We ran DFT (LDA) on a 2D form of hexagonal BAs (boron arsenide) (P6_3/mmc) (layer number N = 1) and found that its ΔEf is 0.49 eV/atom.
We ran optB88-vdW on a neutral silicon-site vacancy (next to 4 Hf and 2 Ta) in tetragonal TaHfSi2 (P4/mmm) (supercell size: 32 atoms) and found that its near-Fermi-level density of states (DOS, window half-width ≈ 0.4 eV) is 0.466 states/eV per atom.
When the (11-20) surface of Ag3Al4 (R3m) (5.8 Å film) is calculated with DFT (PBEsol), the average nearest-neighbor distance is 2.604 angstrom, the height difference between the highest and lowest nuclei in the film is 4.251 angstrom and the closest atom–atom distance is 2.584 angstrom.
We ran DFT (r2SCAN) on cubic perovskite cesium strontium chloride and found that its atomic volume is 36.4 Å3/atom.
When a 2D form of 1T-hafnium disulfide (2L) is calculated with DFT (LDA), the me* is 0.41 m0.
We ran DFT (PBEsol) on a substitutional antimony impurity at the silicon site (site 1 of 4) in trigonal SnSi4C5 (P3m1) (1 out of 16) and found that its theoretical maximum bandgap in the neighbourhood of the Fermi energy is 0.389 eV and its theoretical HOMO-LUMO energy gap ΔEHL is 0.000 eV.
We ran PBE0@PBE on the (11-20) facet of rhombohedral ZnCdTe2 (R3m) (t_film = 6.6 Å) and found that its electron affinity is 3.09 eV.
When a 2D form of SnVSe2S2 is calculated with DFT (PBE), the degree of spin polarisation around EF is 45.75 % and the highest spin moment of any atom is 0.757 μ_B.
When monoclinic Sb4SeS3Te2 (Pm) is calculated with PBE+D3(BJ), the volumetric mass density is 5.703 g/cm^3, the average nearest-neighbor distance is 2.735 angstrom, the cell length a is 7.016 angstrom, the lattice parameter b is 4.037 angstrom, the lattice constant c is 9.708 angstrom and the cell angle beta (conventional cell) is 103.8 degrees.
When Al4B4P5N3 (Imm2) is calculated with DFT (r2SCAN) (remark: doubtful: it includes the strain energy of another functional's geometry), the mixing energy relative to AlBN2 and AlBP2 in the Imm2 structure is 139.5 meV atom⁻¹.
When the (11-20) facet of rhombohedral Cu3Ni (R-3m) (t_film = 7.5 Å) is calculated with DFT (PBEsol), the net magnetic moment μ is 0.09 Bohr magnetons per atom.
When the (100) facet of tetragonal Bi3AlGa2 (I-4m2) (t_film = 6.7 Å) is calculated with DFT (PBEsol), the average nearest-neighbor distance is 2.739 angstrom, the height difference between the highest and lowest nuclei in the film is 5.055 angstrom and the closest atom–atom distance is 2.729 angstrom.